## NO on the bare Ta-terminated θ-TaN(0001) surface, non-dissociative adsorption, θ = 1.12 nm⁻²
r²SCAN+rVV10 results
remark: the surface is metastable, as it has a lower form; at best metastable, as a reacted form is lower in r2SCAN+rVV10
sum of the net atomic Bader charges over the adsorbate: -1.57 e
ΔWF on adsorption: -0.06 eV
absolute value of the Hirshfeld magnetic moment on the adsorbate: 0.00 μ_B

## HZO (HfZrO4) (Pc), Y_Hf–N_O, alloy with ordered site occupancies, energetically preferred defect structure taken separately for each charge
DD-r²SCAN results
remark: the supercell may bias an open shell's anisotropy; not checked against measurements
biaxial strain coefficient of the formation energy ((001) plane, tensile strain positive) in charge state +3, Fermi energy at the valence-band maximum: -273 meV/%
dE_f/dε (uniaxial stress ∥ [100], tensile ε > 0, q = +3, EF = E_VBM): -132 meV/%

## reaction Al(N(CH3)2)2(iPr-amd)* → Al(N(CH3)2)2* + iPr-amd* on Al/Cu-terminated θ-CuAl2(101), iPr-amd: N,N'-diisopropylacetamidinate
rev-vdW-DF2 results
remark: this method missed its lab check; the surface itself rearranges; DFT didn't follow the whole path
Ea from the adsorbed reactant: 1.29 eV
ETS − E(gas-phase reactant): -0.69 eV

## α-tin monoxide (P4/nmm), V_O–N_O, charge -1, atom: N with 4 Sn at 2.15 to 2.20 Å and 3 O at 2.77 to 2.78 Å, part of the defect
HSE06 ΔSCF on r²SCAN geometries results
remark: such values missed their lab check
N 1s binding energy minus that of nitrogen substituting for oxygen in charge state -1: 0.12 eV